CrTi2V2O8 in P1 was studied in r2SCAN+U, where its E_hull (compound itself excluded from the hull) equals 18 meV atom⁻¹.

Within DFT-r2SCAN, AlCdGe3Si3AsS in No. 160 is found to have an E_hull (compound itself excluded from the hull) of 33 meV atom⁻¹.

Within DFT-r2SCAN, CuSn2SbTe3Se in R3m is found to have an E_hull (compound itself excluded from the hull) of 52 meV atom⁻¹.

Within DFT-r2SCAN, Al2PtRu in No. 123 (remark: with spin-orbit coupling) is found to have an E_hull (compound itself excluded from the hull) of 32 meV atom⁻¹.